Calculated properties

According to Tersoff (force field), 24R-SiC ((0001) plane strained biaxially by -1.5%) has an energy difference ΔE with respect to the unstrained lattice of 8.918 meV atom⁻¹ and a mean biaxial stress (tension positive) of -9.714 GPa. According to LAK, MnCoNi6 (space group P4/mmm) has a magnetization M of 1.3 μB per atom. At the SevenNet-l3i5 (machine-learned potential) level, GaB3As2Sb2 (space group P3m1) shows a volume per atom of 18 Å³/atom. According to DFT (LDA), SnAs2Se2Te2 (space group R3m) has a lowest q = 0 optical phonon frequency ν_opt (minus sign if imaginary) of 39.90 cm-1. At the DFT-r2SCAN level, a two-dimensional (2D) nanosheet of AuGaSSe (remark: doubtful) shows a work function φ of 4.8 eV. At the DFT-PBE level, ordered Mg2Si0.5Ge0.5 (space group P4/mmm) (uniaxial strain ∥ [100]: +3%, transverse dimensions constant) (remark: without LO-TO splitting) shows a highest phonon wavenumber at q = 0 (without LO–TO splitting) of 322 cm-1. At the PET-OMAD-S (machine-learned potential) level, ordered PtGe0.375Si0.625 (space group Pm) shows a volume per atom of 15 Å³/atom. According to PET-OMat-S (machine-learned potential), TiTaCoAl (space group Pmmm) (under +3.38% shear between [001] and [100]) has an energy difference ΔE with respect to the unstrained lattice of 2.472 meV atom⁻¹ and a τ_shear of 1.552 GPa. According to DFT-PBE, Au3CuSn4 (space group Pmma) (remark: doubtful: it includes the strain energy of another functional's geometry) has a formation enthalpy of -0.1 eV atom⁻¹. At the DFT-PBE level, TiCrCN (space group P4/mmm) (remark: not the ground state) shows a K0 of 242 GPa. According to PET-OMat-S (machine-learned potential), ZrWS8 (space group P422) has an elastic modulus C44 of 41.07 GPa. At the PBE+D3(BJ) level, ordered VS0.5Se1.5 (space group P3m1) (at the lattice parameters of Nb2SSe3) shows a calculated band gap of 0.0 eV. According to DFT-PBE, TiTa (space group Cmmm) (at the lattice parameters of TiMo) has an electronic DOS in a window of about ±0.2 eV centered on the Fermi energy of 1.531 states/eV per atom and a mean Fermi velocity ⟨vF⟩ of 3.926 10⁵ m/s. According to DFT-PBEsol, Ga4Br7 (space group R-3m) has a hole conductivity effective mass (directional harmonic mean) of 1.930 m_0. According to PBE+U+D3(BJ), CuBiO2 (space group P3m1) has a calculated smallest direct gap of 1.973 eV. According to DFT-PBE, KScF4 (space group I-4m2) has a theoretical density of 2.513 g/cm3, a mean nearest-neighbour (NN) spacing of 2.069 Å, a lattice constant a of 7.786 Å, a length of lattice vector c of 3.489 Å and a mean distance d_avg of the 4 nearest atoms from the Sc site of 1.929 Å. According to DFT-PBE, AuPAsCl (space group R3m) has an electronic DOS in a window of about ±0.2 eV centered on the Fermi energy of 0.279 states/eV per atom and a mean Fermi velocity ⟨vF⟩ of 2.565 10⁵ m/s. According to DFT (LDA), K3NaCr2O8 (space group P-3m1) (-2% [0001] uniaxial strain) has a calculated smallest direct gap of 2.995 eV. At the DFT-PBEsol level, LaY (space group P-6m2) (+1.2% biaxial strain in the (0001) plane) shows a lattice constant a of 3.654 Å, a length of lattice vector c of 5.761 Å, a theoretical density of 5.678 g/cm3, a mean nearest-neighbour (NN) spacing of 3.571 Å, a distance from yttrium to the closest atom in its first coordination shell of 3.571 Å and a longest Y–X distance (X = first-shell neighbor) of 3.654 Å. According to DFT-PBE, W2C (space group Pbcn) has an electronic DOS in a window of about ±0.4 eV centered on the Fermi energy of 0.472 states/eV per atom. At the PBE+D3(BJ) level, ordered Sn0.8Ge0.2Se2 (space group P-3m1) shows a lattice constant a of 3.793 Å, a length of lattice vector c of 29.83 Å, a theoretical density of 5.973 g/cm3, a mean nearest-neighbour (NN) spacing of 2.698 Å, a distance from selenium to the closest atom in its first coordination shell of 2.629 Å and a longest Se–X distance (X = first-shell neighbor) of 2.717 Å. At the DFT-r2SCAN level, Pb2TiTaO6 (space group P4/mmm) shows a magnetization M of 0.1 μB per atom. At the DFT (LDA) level, CoNi3Si2 (space group P-3m1) shows an electronic DOS in a window of about ±0.2 eV centered on the Fermi energy of 0.553 states/eV per atom. At the DFT-PBEsol level, HfRuTiN3 (space group Imm2) shows a calculated band gap of 0.0 eV. At the rSCAN level, TiNiSi4 (space group Amm2) (remark: doubtful: it includes the strain energy of another functional's geometry) shows a formation enthalpy of -0.1 eV atom⁻¹. According to DFT-PBE, CdMnSeTe (space group I-4m2) (remark: not the ground state) has a volume per atom of 31 Å³/atom. At the DFT (LDA) level, MgSnO2 (space group Imma) shows a volume per atom of 16 Å³/atom. At the DFT (LDA) level, Li2BiCl5 (space group I4/m) shows a lattice constant a of 8.142 Å, a length of lattice vector c of 5.470 Å, a theoretical density of 3.665 g/cm3 and a mean nearest-neighbour (NN) spacing of 2.393 Å. At the MACE-MPA-0 (machine-learned potential) level, CdZnGa4O8 (space group F-43m) shows a lowest q = 0 optical phonon frequency ν_opt (minus sign if imaginary) of 119.6 cm-1. According to PBE+D3(BJ), ZrPtS4 (space group P2/m) (uniaxial strain ∥ [010]: +2.4%, transverse dimensions constant) has an energy difference ΔE with respect to the unstrained lattice of 5.535 meV atom⁻¹ and a uniaxial stress σ (positive in tension) of 3.811 GPa. At the DFT (LDA) level, CuAu-ordered GaP0.5As0.5 (space group P-4m2) shows a calculated smallest direct gap of 1.094 eV. Experiment gives GaP0.5As0.5 (alloy, F-43m) a smallest direct gap of 2.04 eV (polycrystal, 1e+17 carriers per cm³, 300 K, electroreflectance). According to DFT-PBE, ScNbO4 (space group Cmmm) (+0.75% uniaxial strain along [100]) (remark: without LO-TO splitting) has a highest phonon wavenumber at q = 0 (without LO–TO splitting) of 763 cm-1.